Calculated properties

Ni2Ta3 (I4/mmm, no. 139), (110) surface, 4.5 Å thin film
functional: HSE06 hybrid DFT
work function: 4.56 eV

Ni3IrB2, (100) slab, ~11 Å slab cut parallel to the {111} planes of the cubic parent structure
functional: r2SCAN meta-GGA
work function: 5.11 eV

Al3Sc2Ge2 (C2/m, no. 12), (100) surface, 4.8 Å thin film
functional: r2SCAN+SOC
work function: 4.09 eV

GaIn2Mg3, (010) slab, approximately 14 Å in thickness, {110}-oriented in the parent tetragonal frame, lead in place of the outermost gallium
functional: HISS
work function: 3.84 eV